At the one-shot HSE06 on r²SCAN+rVV10 orbitals and geometries level, an unsupported ultrathin film of rutile-phase TiO2 (P42/mnm) consisting of 6 cation planes parallel to (110) (dopants in the second cation layer: 2 Gd for Ti and 1 O vacancy in a bare 2×1 cell of 38 Å²) (remark: the same calculation in r2SCAN+rVV10 missed its lab check) shows a segregation energy from the film's middle (negative if favorable) of -0.282 eV per Gd. At the r²SCAN+rVV10 level, an isolated slab with 6 metal-atom layers built from bulk P21/c ZrO2 in the (-111) orientation (clean surfaces, 2 Gd substituting for Zr and 1 O vacancy per 44 Å² cell, dopants in the subsurface (second) cation layer) (remark: this method missed its lab check; includes a move of the O vacancy to the surface) shows a segregation energy from the film's middle (negative if favorable) of -0.545 eV per Gd.